{"compound": "ZnSbF6", "space_group": "R-3", "method": "r2SCAN", "light transmittance τv of a 10 nm layer [%]": 99, "hyperbolic spectral bandwidth Δ(ħω) [eV]": 0.13, "mean imaginary part of the interband dielectric function from 800 to 2500 nm": 0.00}